Calculated properties

We ran r²SCAN on rhombohedral PbCdSeTe [R3m, no. 160] (uniaxial strain ε = -1.6% along [0001]) (remark: without LO-TO splitting) and found that its top zone-centre optical mode is 134 1/cm.

We ran PET-OMAD-S (machine-learned potential) on β-Mo2N (+2.4% (001) biaxial strain) and found that its strain-induced change in total energy is 19.66 meV atom⁻¹ and its half-trace of the in-plane stress tensor (compression negative) is 11.03 GPa.

We ran MACE-MPA-0 (machine-learned potential) on tetragonal Cs2SnCdCl6 [P4/mmm, no. 123] and found that its elastic stiffness coefficient c44 is 9.60 GPa, its ν_VRH is 0.281, its aggregate compressional wave velocity VP is 3.332 km/s, its aggregate shear-wave velocity VS is 1.838 km/s and its θD^el is 190.3 K.

When a 2D sheet of In5GaSe6 is calculated with PBEsol (remark: doubtful), the CBM depth below vacuum is 4.35 eV.

We ran PBE on CoFe [P3m1] and found that its DOS within ~0.2 eV of EF is 1.284 states/eV per atom, its spin polarisation near the Fermi level is -8.63 % and its maximum spin magnetic moment on a single atom is 2.332 Bohr magnetons. Experimentally, CoFe (Pm-3m) has an ordered moment of 2.9 μB (for Fe).

We ran PBEsol on monoclinic FeCoGeSi [P2_1, no. 4] (+1.5% (001) biaxial strain) and found that its maximum spin magnetic moment on a single atom is 0.789 Bohr magnetons.

We ran r²SCAN on rhombohedral PbHgSeTe [R3m, no. 160] (external pressure of 2 GPa) and found that its calculated Eg is 0.00 eV.

We ran LDA on Co4GeSi [P-6m2] (remark: doubtful: it includes the strain energy of another functional's geometry) and found that its ΔHf is -0.33 eV/atom.